DFT results

At the r2SCAN meta-GGA level, an O atom (neighbours Ga at 1.83 Å (which has 4 O), Zn at 1.87 Å (3 O), In at 2.16 Å (4 O); 2.63 Å from the defect) at an O vacancy holding two H (charge +1; as H2; the missing O was bonded to 1 In, 1 Ga and 1 Zn; nearest metals In at 2.1 Å, Zn at 2.4 Å, Zn at 2.9 Å, Ga at 3.0 Å and Ga at 3.2 Å) in melt-quenched amorphous InGaZnO4 (quench rate 3 K/ps) (remark: a learned potential made the glass; it may ionize in a larger cell; this form is never the stable one in HSE06) shows a site-projected s spin magnetisation (PAW sphere) of 0.011 electrons and an α minus β p-electron population in the atom's PAW sphere of 0.037 electrons.